Calculated properties

Cs2PdAgF6 [Fm-3m] by PET-MAD-S 1.6 (machine-learned potential) => volume 17.2 Å^3/atom
In2GaAl2P5 [R3m], under biaxial strain of -1% in the (10-10) plane by GGA-PBEsol (remark: doubtful) => effective mass of electrons 0.14 m_e